A Ba$_\text{Rb}$ center in RbF$_{2}$ in I4/mmm (1 out of 8) was studied in optB88-vdW (remark: doubtful: it includes the strain energy of another functional's geometry), where its ΔE$_{sub}$ equals -6.1 eV.

Within r²SCAN, the (11-20) facet of RbNaTeBr$_{6}$ in P312 (11.0 Å thick) (remark: doubtful: it includes the strain energy of another functional's geometry) is found to have a γ$_{surf}$ of 0.2 J/m^2.

Within LAK, Zr$_{5}$Al$_{2}$Sb in Fmmm is found to have a density of states N(E) averaged over approximately E$_{F}$ ± 0.4 eV of 1.005 states/eV per atom.

Ca$_{2}$WO$_{3}$F$_{4}$ in Cc was studied in PBEsol, where its cell volume per atom equals 14 Å³/atom.

The (11-20) facet of ZrHgS$_{2}$ in R-3m (7.2 Å thick) was studied in SG4 (remark: doubtful: it includes the strain energy of another functional's geometry), where its γ$_{surf}$ equals 0.5 J/m^2.

The (001) surface of Rh8Co in I4/mmm (7.5 Å film) was studied in r²SCAN (remark: not the ground state), where its density of states N(E) averaged over approximately E$_{F}$ ± 0.2 eV equals 1.462 states/eV per atom, its spin polarization ratio near the Fermi energy equals -6.36 % and its maximum site-projected spin moment equals 2.200 μ_B.

Within PBEsol, NiRu7Si12 in C222 is found to have a cell volume per atom of 13 Å³/atom.

Pd$_{3}$Pb in R-3m was studied in SCAN, where its density of states N(E) averaged over approximately E$_{F}$ ± 0.4 eV equals 0.443 states/eV per atom.

Within HSE06, the (100) facet of Sc$_{2}$SnO$_{2}$ in I4/mmm (7.1 Å thick) is found to have a density of states N(E) averaged over approximately E$_{F}$ ± 0.2 eV of 0.120 states/eV per atom.

An Ag$_\text{Hg}$ center (10-fold site) in Ba$_{3}$Hg$_{10}$In in C2/m (1 out of 20) was studied in BEEF-vdW, where its density of states N(E) averaged over approximately E$_{F}$ ± 0.4 eV equals 0.535 states/eV per atom.

Within r²SCAN, the (010) facet of AgCoF$_{4}$ in Cmmm (14.5 Å thick) (remark: not the ground state) is found to have an E$_{vac}$ − E$_{VBM}$ of 7.2 eV.

The (001) facet of RhNbO$_{4}$ in P2/c (7.7 Å thick) was studied in HSE06, where its computed min. direct gap equals 2.075 eV.

Within PBEsol, a neutral N vacancy (next to 3 Al) in In3Al3N4As2 in Cm (36-atom cell, from the pure elements) is found to have a defect formation energy of 0.4 eV.

Ag$_{4}$CdHgSi$_{2}$Se$_{2}$Te$_{6}$ in Cm was studied in HSE06, where its mean bond length at the Cd site for 4-fold coordination equals 2.841 angstrom and its mean bond length at the Hg site for 4-fold coordination equals 2.851 angstrom.

Within MACE-MPA-0 (machine-learned potential), the (100) facet of RuIrCu in P4/nmm (10.7 Å thick) is found to have a γ$_{surf}$ of 2.5 J/m^2.

Within PBEsol, a Cr$_\text{Ti}$ center in Ti$_{2}$AlN MAX phase (1 out of 16) is found to have a ΔE$_{sub}$ of 1.8 eV.

A neutral V$_\text{Sr}$ center (site 2 of 2) in Sr$_{3}$NbAl$_{2}$O$_{9}$ in P-3m1 (pure-element reservoirs, 45-atom supercell) was studied in optB86b-vdW (remark: doubtful: it includes the strain energy of another functional's geometry), where its defect formation energy equals 9.1 eV.

Within LDA, the (100) facet of Ba$_{2}$SbSnP in P2$_{1}$/m (7.4 Å thick) is found to have a γ$_{surf}$ of 0.4 J/m^2.

Within v2-sregTM, SrRh$_{6}$GeAs$_{3}$ in P-6m2 is found to have a density of states N(E) averaged over approximately E$_{F}$ ± 0.4 eV of 0.469 states/eV per atom.

Within r²SCAN+D3(BJ), a sheet of In2Sb2S3Te3 in Pm (2 layers) is found to have a cleavage energy of 0.3 J/m^2.

Within PBEsol, YAgSnPbS4 in P2/m is found to have an electron effective mass m* of 0.31 m_e.

The (100) facet of Ru$_{4}$Ni$_{3}$ in C2/m (8.5 Å thick) was studied in MS-PBEl, where its E$_{vac}$ − E$_{F}$ equals 4.5 eV.

Within r²SCAN+SOC, the (101) facet of Ca$_{4}$SnP in P4/mmm (16.4 Å thick) is found to have a density of states N(E) averaged over approximately E$_{F}$ ± 0.2 eV of 0.372 states/eV per atom.

A neutral V$_\text{Mg}$ center (site 1 of 3) in Mg$_{3}$Cd$_{3}$S$_{4}$Te$_{2}$ in Pm (periodic cell with 24 atoms) was studied in PBEsol (remark: doubtful: the moment doesn't fit the electron count, so bands are partly filled on this k-mesh), where its total spin moment m$_{s}$ of the cell equals 1.053 μ_B and its maximum site-projected spin moment equals 0.195 μ_B.